Simulation summary

rev-vdW-DF2 gives NbTi<sub>2</sub>S<sub>2</sub>Se<sub>4</sub> (P3m1, #156) a D(E) averaged from about 0.2 eV below to about 0.2 eV above E<sub>F</sub> of 0.469 states/eV per atom.